Calculated properties

r2SCAN+U+rVV10 run on Cu6GaO8 (Immm), (001) surface (remark: may be polar) finished: surface energy = 1.11 J/m2
r2SCAN+rVV10 run on VTlCl₃ (No. 194), (10-10) surface plane finished: surface energy = 0.20 J/m2
r2SCAN meta-GGA run on wurtzite-derived MgGeN₂, (110) surface plane finished: surface energy = 1.92 J/m2
r2SCAN meta-GGA run on In₂Cu₂Pd₃Ni (No. 69), (010) surface plane, spin polarisation off finished: surface energy = 1.45 J/m2
r2SCAN+rVV10 run on Y₃CTe (No. 221), (100) surface plane, differently terminated (remark: perhaps lowered by a distortion) finished: surface energy = 0.80 J/m2
r2SCAN meta-GGA run on OsRuTi₂ (No. 225), (110) surface plane finished: surface energy = 2.98 J/m2
r2SCAN+rVV10 run on TiPbBa₂O₆ (No. 225), (211) surface plane finished: surface energy = 1.17 J/m2
r2SCAN meta-GGA run on HgSi₂O₄ (No. 216), (211) surface plane (remark: may be polar) finished: surface energy = 1.31 J/m2
r2SCAN+rVV10 run on K₂SbOF₅ (No. 104), (110) surface plane finished: surface energy = 0.45 J/m2
r2SCAN meta-GGA run on tetragonal CsN3 (I4/mcm), (100) surface finished: surface energy = 0.17 J/m2
r2SCAN meta-GGA run on SrBaSb₂O₆ (No. 146), (11-23) surface plane finished: surface energy = 0.31 J/m2
r2SCAN meta-GGA run on tetragonal Lu₂Ge₂O₇, (101) surface plane finished: surface energy = 1.40 J/m2
r2SCAN meta-GGA run on Ru₄TiHfGe₂ (No. 166), (01-18) surface plane finished: surface energy = 2.31 J/m2
r2SCAN meta-GGA run on SnGe₂₀Si₁₁ (No. 121), (111) surface plane (remark: may be polar) finished: surface energy = 1.31 J/m2
r2SCAN meta-GGA run on W₄Ta₂₀AsS₃ (No. 99), (001) surface plane finished: surface energy = 0.12 J/m2
r2SCAN+rVV10 run on RuCaO₄ (No. 60), (010) surface plane finished: surface energy = 0.86 J/m2
r2SCAN meta-GGA run on HfScO₃F (No. 14), (100) surface plane finished: surface energy = 0.83 J/m2
r2SCAN meta-GGA run on CdPoO3 (R-3), (2-1-13) surface finished: surface energy = 0.60 J/m2
r2SCAN meta-GGA run on TlCd₂O₅B (No. 12), (111) surface plane finished: surface energy = 0.80 J/m2
r2SCAN meta-GGA run on SnBe₇Zn₂₄Te₃₂ (No. 215), (110) surface plane finished: surface energy = 0.27 J/m2
r2SCAN meta-GGA run on Ti₂Zr₃Si₃ (No. 193), (10-11) surface plane finished: surface energy = 2.18 J/m2
r2SCAN meta-GGA run on Hg8Cd7PdO16 (P21/c), (010) surface finished: surface energy = 0.76 J/m2
r2SCAN meta-GGA run on Al₃NiFe₂ (No. 47), (103) surface plane finished: surface energy = 1.76 J/m2
r2SCAN+rVV10 run on PaLiO₃ (No. 166), (01-12) surface plane finished: surface energy = 0.88 J/m2